The (11-2) surface of AgSnVO5 (space group C2/c) (ending in O over O and AgVO, from the bulk band edges) was studied in HSE06, where its IP equals 8.36 eV.